Calculated properties

LAK ΔSCF on r²SCAN geometries gives an In atom (with a share of the trapped electrons; neighbours O at 2.19, 2.20, 2.21, 2.26 and 2.28 Å; nearest metal Zn at 2.82 Å; 6.67 Å from the defect) at interstitial H (charge -1; as a hydroxyl; nearest metals Zn at 2.7 Å, In at 2.7 Å, Zn at 2.8 Å, Zn at 3.1 Å and Zn at 3.1 Å) in non-crystalline In-Zn oxide of metal composition In:Zn = 1:2 (remark: not checked against measurements; a learned potential made the glass; it may ionize in a larger cell; metals trap two of the electrons, and in HSE06 such forms are almost never as stable as charge +1; includes a lasting rearrangement of the glass; without the cell's charged background, about 0.2 eV higher per unit of positive charge) a XPS chemical shift ΔEb of the In 3d level relative to its mean in the defect-free film of -0.41 eV.
HSE06 predicts that the complex formed by Ge replacing Al and Si replacing Al in α-Al2O3 in R-3c, No. 167 (charge -1, spin 1/2, about C3 symmetry, nucleus: O with 3 Al at 1.80 to 1.87 Å and 1 Ge at 2.04 Å, 2.04 Å from the atom with the most spin, mean of 3 alike) (remark: this charge is never the stable one) has an isotropic ¹⁷O hyperfine constant A_iso of 7.47 MHz, a ¹⁷O dipolar hyperfine coupling T (A∥ = a_iso + 2T) of -3.74 MHz, an oxygen-17 quadrupole coupling constant (QCC) of -2.38 MHz, a η_EFG of 0.83, a ∫(ρ↑ − ρ↓) dV over the atom's Voronoi cell of 0.024 electrons and a local s-channel spin population (PAW-sphere projection) of -0.001 electrons.
B3LYP-D4/C-PCM gives Si-C bond oxidation of Si(OH)2F-CH2SiH3 (cluster model for SiC or SiCO) by aqueous HO2⁻ (3 further explicit waters, etchant at 1 mol/L, multistep oxidation) (remark: this method missed its lab check) a Gibbs free energy increase at 25 °C between the two points that define the ωB97M-V barrier of 115.4 kJ/mol.
r²SCAN + T-matrix and Boltzmann transport predicts that S replacing O in β-Ga2O3 in C2/m, No. 12 (threefold (two octahedral Ga neighbors) O site, charge +2, S relaxed off the site, no free-carrier scattering, averaged over directions) (remark: this method missed its lab check on dopants that give free carriers; the defect's scattering is probably a little low) has a critical defect concentration for a 10% drop in κL at room temperature of 3.5e+19 cm^-3 and a critical defect concentration for a 50% drop in κL at room temperature of 5.9e+20 cm^-3.
r²SCAN+rVV10 predicts that F_Se point defect in unsupported puckered 2D GeSe (remark: a lower bound, as the guest's own compounds aren't counted; not checked against measurements) has a neutral defect formation energy (Ge-rich, F from F2 gas) of -1.61 eV and a neutral defect formation energy (Se-rich, F from F2 gas) of -1.44 eV.
rev-vdW-DF2//r²SCAN+rVV10 predicts that the etch step (*Ge)2(*GeH)GeH + HCl(g) → (*Ge)2GeHCl + *GeH2 (HCl breaking the Ge-Ge dimer bond) on Ge(100)-(2×1), with one H on each dimer atom (1.28 nm² cell) (remark: r2SCAN+rVV10 missed its lab check on barriers; a lower path may exist) has an energy barrier from the adsorbed reactants to the transition state of 1.28 eV and an overall reaction barrier, taken as the greatest climb from any state to one after it of 1.28 eV.
r²SCAN predicts that an In atom (bonded to 6 O; 3.97 Å from the defect) at interstitial H (charge +1; as a hydroxyl; nearest metals In at 2.7 Å, In at 2.7 Å, In at 2.7 Å, In at 3.2 Å and In at 3.2 Å) in amorphous phase of In-Ga-Zn-O with 10:1:1 cation stoichiometry (remark: not checked against measurements; a learned potential made the glass; the structure isn't a minimum in HSE06; without the cell's charged background, about 0.2 eV higher per unit of positive charge; with the core hole its sign may differ) has an initial-state In 1s core-level binding energy shift relative to the In average in the defect-free film of 0.09 eV and a defect-induced initial-state shift in the In 1s binding energy of the same atom of 0.11 eV.
HSE06-D3(BJ)//r²SCAN+rVV10 with a ωB97M-V cluster correction predicts that the reaction O-SiH3* + AcOH → O-SiH2(OAc)* + H2 (co-reactant's ligand exchange; following O-H* + SiH3(NiPr2) → O-SiH3* + HNiPr2; the grafted Si is bonded to one O of the surface) on α-cristobalite SiO2(101) with a single-silanol density of 4.9 nm⁻² (1.63 nm² cell) (remark: not checked against measurements) has a ΔE_ads of the pre-reaction complex (negative when bound) of -0.84 eV, a net energy change from isolated reactants to isolated products of -1.11 eV, an E(adsorbed products before desorption) − E(separated reactants) of -1.15 eV and a ΔE for desorption of the volatile product of 0.04 eV.
r²SCAN predicts that a free-standing (100) nanofilm (thickness 1.06 nm) of TiN in Fm-3m, No. 225 (5 atomic layers, with 5.6 O atoms/nm² adsorbed in an ordered layer on the top face, 300 K, current along [001]) (remark: not checked against measurements; partly reconstructed from the ideal cut) has a Sharvin conductance per unit width of 11.6 G₀/nm, a ballistic conductance per unit cross-sectional area of 0.853 ×10¹⁵ S/m², a conductance per unit cross section relative to bulk in the ballistic limit of 0.757, a fraction of bulk conductivity at the same constant scattering time of 0.643 and a ballistic conductance ratio G/G_clean (same crystallographic direction) of 0.723.
r²SCAN with a full core hole predicts that an O atom (neighbours Ga at 1.82 Å (which has 4 O), Ga at 2.08 Å (4 O), In at 2.15 Å (6 O), In at 2.27 Å (6 O); 2.36 Å from the defect) at an O vacancy (charge 0; the missing O was bonded to 1 In and 2 Ga; nearest metals In at 1.5 Å, Ga at 1.8 Å, Ga at 2.5 Å, Ga at 3.0 Å and Ga at 3.6 Å) in amorphous In-Ga oxide (In:Ga = 1:1) (remark: such values missed their lab check; a learned potential made the glass) has an O K-edge absorption onset shift relative to the same atom without the defect of -0.53 eV and a defect-induced shift of the same atom's O K-edge absorption centroid of -0.31 eV.
G0W0@ωB97X-D3(BJ)//ωB97X-D3(BJ) predicts that gaseous GeF4(OMe2) (name: (dimethyl ether)tetrafluorogermanium) has an ionization energy of occupied level 1, counted from the highest, degenerate levels grouped of 12.2 eV, an ionization energy of occupied level 2, counted from the highest, degenerate levels grouped of 14.0 eV, an ionization energy of occupied level 3, counted from the highest, degenerate levels grouped of 14.4 eV, an ionization energy of occupied level 4, counted from the highest, degenerate levels grouped of 14.7 eV, an ionization energy of occupied level 5, counted from the highest, degenerate levels grouped of 15.1 eV and an ionization energy of occupied level 6, counted from the highest, degenerate levels grouped of 15.5 eV.
HSE06 on r²SCAN geometries gives an O atom (bonded to 1 In and 3 Zn; 3.20 Å from the defect) at interstitial H (charge -1; as a hydroxyl; nearest metals Zn at 2.4 Å, Zn at 2.4 Å, Zn at 2.4 Å, Zn at 2.6 Å and Zn at 2.7 Å) in non-crystalline In-Zn oxide of metal composition In:Zn = 1:5 (remark: such values missed their lab check; a learned potential made the glass; metals trap two of the electrons, and in HSE06 such forms are almost never as stable as charge +1; includes a lasting rearrangement of the glass) a ¹⁷O QCC (C_Q) of 1.90 MHz.
PBEsol on rescaled r²SCAN geometries gives a S interstitial defect in TaC in Fm-3m, No. 225 (S takes a site of C and pushes that atom out, under 1 bar of S2, if no compound forms) (remark: not checked against measurements; the small cell strains the interstitial, raising its energy) a log₁₀ solubility of S (S/host atomic ratio) at 100 °C of -89.1, a log₁₀ solubility of S (S/host atomic ratio) at 400 °C of -51.3 and a log₁₀ solubility of S (S/host atomic ratio) at 800 °C of -33.8.
RPBE//rev-vdW-DF2 gives Ni(PF3)4(g) + 2 SiHCl3(g) + 2 H2(g) → NiSi2(s) + 4 PF3(g) + 6 HCl(g) (remark: this method missed its lab check, putting depositions too far uphill) a ΔrG at 300 °C, pi = 1 bar for every gas of 0.13 eV and a ΔrG at 400 °C, pi = 1 bar for every gas of -0.61 eV.
r²SCAN gives an In atom (with a share of the trapped electrons; neighbours O at 2.16, 2.17, 2.18 and 2.26 Å; nearest metal In at 2.92 Å; 2.58 Å from the defect) at interstitial H (charge -1; as a hydroxyl; nearest metals In at 2.6 Å, In at 2.7 Å, In at 2.7 Å, In at 2.7 Å and In at 2.9 Å) in In2O3 (amorphous) (remark: such values missed their lab check, which had only other elements; a learned potential made the glass; it may ionize in a larger cell; metals trap two of the electrons, and in HSE06 such forms are almost never as stable as charge +1; the sign means little, as η is near 1) a nuclear quadrupole interaction constant C_Q(¹¹⁵In) of -171 MHz and a quadrupolar asymmetry of 0.92.
CCSD(T)//ωB97X-D3(BJ) predicts that gaseous CoCl2(AsH3) (name: (arsine)dichlorocobalt) (remark: not checked against measurements) has an AEA to a weakly bound anionic complex of fragments of 2.11 eV and a VDE (fragmented anion, loosely held together) of 2.78 eV.
PBEsol on r²SCAN geometries predicts that In_Zr substitutional defect in amorphous Ni50Zr50 (mean over sites) (remark: not checked against measurements; a learned potential made the glass; only 2 sites gave a value) has a substitution energy with bulk In and bulk Zr as reference states of -0.14 eV.
DD-RSH-CAM gives Gd replacing In in ordered In0.5Al0.5P in P-4m2, No. 115 a nearest-neighbour Gd–P distance, charge state 0 of 2.67 Å and a Gd dopant offset from the lattice site at q = 0 of 0.02 Å.
r²SCAN predicts that diffusion of Sn along the fcc Rh Σ5 (210)[001] symmetric tilt GB (remark: this method missed its lab check) has an Em of the substitutional Sn–Rh vacancy pair along [001] of 1.59 eV, an Em of the substitutional Sn–Rh vacancy pair along [1-20] of 2.07 eV, a barrier to tin migration by an interstitial or interstitialcy mechanism along [001] of 1.30 eV and a barrier to tin migration by an interstitial or interstitialcy mechanism along [1-20] of 1.84 eV.
HISS predicts that H interstitial close to the Si(111)/Si3N4 interface (0.6 Å into the amorphous Si3N4 from interface 1, bonded to 1 N at charge +1, bonded to 1 Si at charge -1) (remark: one site in one model; the same calculation in HSE06 missed its lab check) has a (+1/-1) charge transition level above the Si VBM of 1.35 eV.
r²SCAN on HSE06 geometries predicts that the complex formed by Ba replacing Hf and an O vacancy defect in baddeleyite-type HfO2 (charge -3, spin 1/2, on the O site with 3 Hf at a mean 2.08 Å, about C1 symmetry, nucleus: Hf with 6 O at 2.15 to 2.41 Å, with the most spin) has a ∫(ρ↑ − ρ↓) dV over the atom's Voronoi cell of 0.388 electrons.
r²SCAN gives the complex formed by P replacing C and a Si vacancy defect in 4H-SiC (4H polytype, charge -3, on the Si site with 4 C at 1.88 to 1.89 Å and the C site with 4 Si at 1.89 Å) an average partial charge from Bader analysis of 3 carbon atoms 2.4 Å away from the defect center of -2.62 e, an average partial charge from Bader analysis of 3 silicon atoms 2.6 Å away from the defect center of 2.54 e, an average partial charge from Bader analysis of 6 silicon atoms 3.1 Å away from the defect center of 2.75 e and an average partial charge from Bader analysis of 3 silicon atoms 3.6 Å away from the defect center of 2.73 e.
rev-vdW-DF2 predicts that the reaction Sc(N(CH3)2)3* → Sc(CH3NCH2)(N(CH3)2)2* + H* on Al/Sc-terminated Al3Sc(111) precovered with 5.4 C2H5 per nm² (2.03 nm² cell) (remark: this method missed its lab check on clean surfaces' barriers; the barrier may be too high, as the path starts above the reactants' lowest state; it binds differently on the clean surface) has a coverage-induced shift of the transition-state energy from its clean-surface value, both relative to the gas phase of 2.34 eV.
r²SCAN on r²SCAN+rVV10 geometries gives a C atom (bonded to 3 H and O) of intact adsorbed MeOH on a-Ta2O5 with OH coverage of 4.7 nm⁻² (coverage 0.79 per nm²) (remark: one small patch, and a learned potential made the glass; the surface is metastable, as it has a lower form) a Bader atomic charge q(C) in the electronic ground state of 0.44 e, a net Bader charge of the core-ionized carbon atom, core-hole charge included of -0.62 e and an increase in the adsorbate's Bader electron population with the core hole (an overestimate of the charge transfer) of 0.12.
LC-ωPBE-D3(BJ)/SMD//B3LYP-D4 gives Ge–Ge scission by F⁻ in aqueous media (germanium modeled as the GeH2(GeH3)–GeH3 cluster) (1 further explicit water, etchant at 1 mol/L, an alternative to the lowest path found, direct path with no adduct) (remark: this method missed its lab check; rough, as a constrained structure stands in for a saddle; with so few waters the barrier may be far off; ωB97M-V's barriers for Ge and SiGe are far above those from measured etch rates) a Δ‡G at 25 °C (greatest increase from the reactants or any preceding local minimum) of 138.3 kJ/mol.
HSE06 + transition-state theory with a kT/h prefactor predicts that a Si dangling bond (backed by three Si, a centre of the Pb family) near the interface of SiO2 on Si0.75Ge0.25(110) pseudomorphic to Si (0.9 Å into the Si0.75Ge0.25 from interface 1, total charge 0, reaction: Si• + NH3 → Si-NH2 + H) (remark: one path at one site in one model; the bonds that change differ from those named; the released atom ends up bonded, not free; the products have a lower arrangement; not checked against measurements) has a log10 kr (s⁻¹, ZPE-corrected, T = 125 °C) of 11.0 and a log10 kr (s⁻¹, ZPE-corrected, T = 400 °C) of 12.0.
HSE06 on r²SCAN geometries gives an O atom (bonded to 1 In and 2 Ga; 3.94 Å from the defect) at interstitial H (charge +1; as a hydroxyl; nearest metals Ga at 2.4 Å, Ga at 2.5 Å, Ga at 2.6 Å, Ga at 3.0 Å and Ga at 3.4 Å) in amorphous In-Ga oxide (In:Ga = 1:5) (remark: such values missed their lab check; a learned potential made the glass) a ¹⁷O QCC (C_Q) of 6.67 MHz.
ωB97M-V//ωB97X-D3(BJ) gives gaseous TeH(NiPr2) (name: (diisopropylamido)hydridotellurium) (remark: not checked against measurements; the ion is at best metastable) an adiabatic ionization energy (AIE) of 7.14 eV.
PBEsol on r²SCAN geometries predicts that Rh dissolved in Mo3Si in Pm-3n, No. 223 (rich limits set by the pure elements or spontaneous vacancies, ignoring other compounds) (remark: the same calculation in r2SCAN missed its lab check; this route is in doubt) has an equilibrium Ea for Mo-vacancy-assisted diffusion from the ground-state site, Mo-rich of 5.29 eV and an equilibrium Ea for Mo-vacancy-assisted diffusion from the ground-state site, Si-rich of 4.02 eV.
rev-vdW-DF2 predicts that the band of the bend of GeH bonded to Ge and two Si (2 modes per cell) at the reacting site after the step BH3(g) → BH2* + H* (at two bonded surface atoms (bare Ge and bare Ge)) on otherwise H-terminated Si(110) (1.3 nm² cell) (remark: not checked against measurements; the product may have lower forms) has an IIR per cell (E ⊥ surface) of 0.2 km/mol.
DD-RSH-CAM gives a Pt interstitial defect in γ-InSe in R3m, No. 160 (remark: a lower state may be missing; this method missed its lab check) a most positive stable charge state of 1 e and a lowest thermodynamically stable charge state of 0.00 e.
r²SCAN gives Be migration by the vacancy mechanism in Mo in Im-3m (on Mo's site, paired with a vacancy of Mo) a Bader charge of Be in the lowest-energy configuration of 0.66 e, a local magnetic moment on Be in the most stable configuration of 0 Bohr magnetons, a ΔV_rel (ground state) of -10.5 Å³ and a shortest Be–Mo interatomic distance in the most stable configuration of 2.70 Å.